[WC] tetragonal RhSn2 (I4/mcm), +2% (001) biaxial strain, out-of-plane dimension fixed: average DOS within approximately ±0.2 eV of the Fermi level = 0.423 states/eV per atom